First-principles data

Q: What does transition-state theory on rev-vdW-DF2//r²SCAN+rVV10 (no better than guessing on published processes) give for the initial uptake of MoCl5 with no inhibitor on bare Mo(110) versus dried amorphous SiO2, with strained, exposed Si and 1.4 free OH per nm² (precursor at 10 Pa) (remark: this method missed its lab check on sticking probabilities; first steps on ideal surfaces, not a film's selectivity; one patch of a glass that a learned potential made; the limits are for a further step that takes 1 s or no time; the slab has a lower form; this approach missed its lab check on selectivity; uptake on Mo(110) may be too high; uptake on dried SiO2 may be too high)?
A: The lower limit of log10 of the uptake rate on Mo(110) over that on dried SiO2 (550 °C) is 0.0 and the upper limit of log10 of the uptake rate on Mo(110) over that on dried SiO2 (550 °C) is 1.6.